Computed values

When YZrIr2Al (I-4m2) (under uniaxial strain of +2.4% in the [001] direction) is calculated with DFT (PBEsol) (remark: doubtful), the energy relative to the unstrained cell is 5.013 meV/atom. We ran DFT (LDA) on Sn2AsS (R-3m) (-3.6% uniaxial strain along [11-20]) (remark: doubtful) and found that its energy relative to the unstrained cell is 5.159 meV/atom. We ran r2SCAN+D3(BJ) on HSbS2 (C2/m) (+2.4% (010) biaxial strain, out-of-plane dimension fixed) and found that its energy relative to the unstrained cell is 2.862 meV/atom and its mean in-plane stress, positive in tension is 0.823 GPa. When wurtzite GaP (-1.5% (11-20) biaxial strain) is calculated with DFT (LDA), the energy relative to the unstrained cell is 5.539 meV/atom and the mean in-plane stress, positive in tension is -2.948 GPa. When InGa2Al3As6 (P3m1) (+1.5% biaxial strain in the (0001) plane) is calculated with PBEsol+D3(BJ), the energy relative to the unstrained cell is 5.017 meV/atom and the mean in-plane stress, positive in tension is 2.292 GPa. We ran hybrid DFT (HSE06) on ordered Hg0.75Zn0.25Se (R3m) (+2% (11-20) biaxial strain, out-of-plane dimension fixed) and found that its energy relative to the unstrained cell is 8.146 meV/atom and its mean in-plane stress, positive in tension is 2.233 GPa. We ran DFT (r2SCAN) on AgCuMgSnTe4 (I-4) (under uniaxial strain of -1% in the [001] direction) and found that its energy relative to the unstrained cell is 0.280 meV/atom and its uniaxial stress, positive in tension is -0.281 GPa. We ran DFT (LDA) on Pb3SnSe3Te (R3m) (-3% (0001) biaxial strain) and found that its energy relative to the unstrained cell is 12.80 meV/atom and its mean in-plane stress, positive in tension is -2.429 GPa. We ran DFT (LDA) on tetragonal SiS2 (I-42d) (-0.8% biaxial strain in the (110) plane) and found that its energy relative to the unstrained cell is 0.564 meV/atom and its mean in-plane stress, positive in tension is -0.560 GPa. We ran DFT (r2SCAN) on AgTaO3 (C2/m) (+1.6% biaxial strain in the (010) plane, other dimensions held) and found that its energy relative to the unstrained cell is 5.377 meV/atom and its mean in-plane stress, positive in tension is 3.624 GPa. When Ga3AlAs2Sb2 (Pmm2) (+1.6% (100) biaxial strain) is calculated with DFT (r2SCAN), the energy relative to the unstrained cell is 5.485 meV/atom and the mean in-plane stress, positive in tension is 2.085 GPa. When PbTe (P6_3/mmc) (under uniaxial strain of +1.6% in the [11-20] direction) is calculated with DFT (LDA), the energy relative to the unstrained cell is 0.620 meV/atom and the uniaxial stress, positive in tension is 0.460 GPa. We ran WC on wurtzite ZnS (P63mc) (-4.5% uniaxial strain along [1-100], other dimensions held) and found that its energy relative to the unstrained cell is 16.61 meV/atom and its uniaxial stress, positive in tension is -6.060 GPa. When CsLiCu2Br4 (I222) (+0.5% uniaxial strain along [100]) is calculated with DFT (PBEsol), the energy relative to the unstrained cell is 0.033 meV/atom and the uniaxial stress, positive in tension is 0.070 GPa. We ran PET-OMAD-S+D3(BJ) (machine-learned potential) on Y2Sc2AlN5 (R3m) (-2% uniaxial strain along [1-100]) and found that its energy relative to the unstrained cell is 4.892 meV/atom and its uniaxial stress, positive in tension is -6.865 GPa. When LaLuV2O8 (I-4m2) (+1% biaxial strain in the (001) plane) is calculated with DFT (r2SCAN), the energy relative to the unstrained cell is 1.912 meV/atom and the mean in-plane stress, positive in tension is 2.141 GPa. When zinc-blende GaN (F-43m) (-2% biaxial strain in the (110) plane) is calculated with rMS-RPBEl, the energy relative to the unstrained cell is 12.93 meV/atom and the mean in-plane stress, positive in tension is -8.846 GPa. We ran GFN1-xTB (tight binding) on BeTe (P4_2/mnm) (under uniaxial strain of +1% in the [110] direction) and found that its energy relative to the unstrained cell is 0.791 meV/atom and its uniaxial stress, positive in tension is 1.116 GPa. We ran DFT (PBEsol) on ordered Cd0.25Zn0.75O (R3m) (-2.4% (11-20) biaxial strain) (remark: doubtful: two programs disagree under PBEsol) and found that its energy relative to the unstrained cell is 8.097 meV/atom. We ran DFT (PBEsol) on Be2Zn3S4Se (I-4m2) ([100], [001] shear strain component = +1.2%) and found that its energy relative to the unstrained cell is 0.441 meV/atom and its shear stress is 0.666 GPa. We ran DFT (r2SCAN) on Al3N2P (Imm2) (-0.8% (001) biaxial strain) and found that its energy relative to the unstrained cell is 1.161 meV/atom and its mean in-plane stress, positive in tension is -1.758 GPa. We ran EAM (force field) on Pt3CuAl2 (P3m1) (+3.6% biaxial strain in the (0001) plane) (remark: doubtful: it relaxed to a cell whose proportions differ from the given one's by over 8%) and found that its energy relative to the unstrained cell is 31.42 meV/atom and its mean in-plane stress, positive in tension is 8.767 GPa. We ran PET-OMat-S (machine-learned potential) on Sc2Te (I4/mmm) (-3% (001) biaxial strain) and found that its energy relative to the unstrained cell is 16.09 meV/atom and its mean in-plane stress, positive in tension is -4.092 GPa. When AgZnAsO4 (I-4) (-0.75% biaxial strain in the (001) plane) is calculated with DFT (PBEsol), the energy relative to the unstrained cell is 0.353 meV/atom and the mean in-plane stress, positive in tension is -0.524 GPa. When Mg2ScTaO6 (R3) (+0.75% (0001) biaxial strain) is calculated with DFT (r2SCAN), the energy relative to the unstrained cell is 1.398 meV/atom and the mean in-plane stress, positive in tension is 2.700 GPa. When ZrSSe (P3m1) (+2% (0001) biaxial strain) is calculated with DFT (LDA), the energy relative to the unstrained cell is 7.475 meV/atom and the mean in-plane stress, positive in tension is 2.855 GPa. When Pb3SnO6 (R-3) (+2% uniaxial strain along [11-20], other dimensions held) is calculated with DFT (PBEsol), the energy relative to the unstrained cell is 3.313 meV/atom and the uniaxial stress, positive in tension is 3.617 GPa. When SiC (P-6m2) (under uniaxial strain of +1% in the [11-20] direction) is calculated with DFT (LDA), the energy relative to the unstrained cell is 1.917 meV/atom and the uniaxial stress, positive in tension is 4.707 GPa. When hcp Al (P6_3/mmc) (uniaxially strained by +1.6% along [0001], zero transverse strain) is calculated with EAM (force field), the energy relative to the unstrained cell is 1.037 meV/atom and the uniaxial stress, positive in tension is 1.287 GPa. When Mg2Si (Fm-3m) (+2% (001) biaxial strain, out-of-plane dimension fixed) is calculated with DFT (PBEsol), the energy relative to the unstrained cell is 7.265 meV/atom and the mean in-plane stress, positive in tension is 2.656 GPa. When Rb2BiSbO4 (C2) (under uniaxial strain of +1.5% in the [100] direction) is calculated with optPBE-vdW, the energy relative to the unstrained cell is 0.435 meV/atom and the uniaxial stress, positive in tension is 0.501 GPa. We ran r2SCAN+D3(BJ) on CsCuC2 (P4_2/mmc) (under uniaxial strain of +1.5% in the [110] direction) and found that its energy relative to the unstrained cell is 0.084 meV/atom and its uniaxial stress, positive in tension is 0.067 GPa.